DFT results

| crystal | space group | functional | computed E_gap [eV] | experiment |
|---|---|---|---|---|
| Ir3Mg2Li | P-62m | r2SCAN | 0.00 | - |
| rock-salt CsI | - | r2SCAN | 4.48 | CsI (phase not stated): band gap 6.2 eV (Tl-activated, approximate) |
| CdSi2Te | P2221 | HSE06 | 0.00 | - |
| ScBiSe3 | C2/m | HSE06 | 1.82 | - |
| LiLa4AuO8 | Cmmm | HSE06 | 3.37 | - |
| C2NS2Br3 | P-1 | r2SCAN+D4 | 1.50 | - |
| Mg2SiO4 | Imma | r2SCAN | 4.86 | Mg2SiO4 (forsterite, Pnma): band gap 8.7 eV (300 K, normal-incidence specular reflectance) |
| NiPdAs | P-62m | r2SCAN | 0.00 | - |
| Hf3Ga4O12 | R3 | HSE06 | 4.98 | - |
| PbCsCl3 | Cmcm | HSE06 | 4.03 | - |
| Al2Cs2Sb2O7 | P-3m1 | HSE06 | 4.63 | - |
| BeNa4P2 | R-3m | r2SCAN | 1.49 | - |